First-principles data

According to AM05, AuYO₂ (P6₃/mmc) has a hole effective mass mh* harmonically averaged over directions of 0.816 m₀.

According to r2SCAN-L, Ti₂Sr₃O₇ (Imm2) (in the Ca₃Ti₂O₇ lattice) has a hole effective mass mh* harmonically averaged over directions of 1.414 m₀.

According to HLE16, Ni₂ZnBr₆ (P-31m) (in the CdNi₂Br₆ lattice) (remark: doubtful) has a hole effective mass mh* harmonically averaged over directions of 2.693 m₀.

At the TM level, Ta3V3N10 (Amm2) shows a hole effective mass mh* harmonically averaged over directions of 0.424 m₀.

According to r²SCAN, C₆H₅FN₂S₂ (P2₁/c) (remark: doubtful) has a hole effective mass mh* harmonically averaged over directions of 6.803 m₀.

According to r²SCAN, GaIn₂Sc₂N₅ (R3m) has a hole effective mass mh* harmonically averaged over directions of 0.469 m₀.

According to r²SCAN, brownmillerite Sr2In2O5 (Ima2) (+1.6% biaxial strain in the (100) plane, other dimensions held) (remark: doubtful) has a hole effective mass mh* harmonically averaged over directions of 0.773 m₀.

At the r²SCAN level, TiZrHf₂O₈ (Pm) (+3% uniaxial deformation along [001], cell otherwise fixed) shows a hole effective mass mh* harmonically averaged over directions of 3.046 m₀.

At the optPBE-vdW level, AuC₆F₅ (Cmcm) (remark: doubtful) shows a hole effective mass mh* harmonically averaged over directions of 0.771 m₀.

According to r2SCAN+D3(BJ), C12H10CuN12 (P-1) (+0.75% biaxial strain in the (001) plane) (remark: doubtful) has a hole effective mass mh* harmonically averaged over directions of 3.024 m₀.

At the r²SCAN level, ZnCd₃Mg₂O₆ (P2/m) (remark: doubtful) shows a hole effective mass mh* harmonically averaged over directions of 0.792 m₀.

At the rev-vdW-DF2 level, CaS₂C₂O₆H₆ (R-3) (remark: doubtful) shows a hole effective mass mh* harmonically averaged over directions of 6.724 m₀.

According to r2SCAN+D3(BJ), CCl3F (Pnma) (remark: doubtful) has a hole effective mass mh* harmonically averaged over directions of 4.403 m₀.

According to rVV10, C₄H₉NO₂Se (P-1) (uniaxial strain ∥ [010]: -1%) (remark: doubtful) has a hole effective mass mh* harmonically averaged over directions of 2.443 m₀.

At the r2SCAN+rVV10 level, Al₂Sc₂B₃N₇ (Imm2) shows a hole effective mass mh* harmonically averaged over directions of 1.432 m₀.

At the GGA-PBEsol level, Ag₃POS₃ (Cm) shows a hole effective mass mh* harmonically averaged over directions of 0.645 m₀.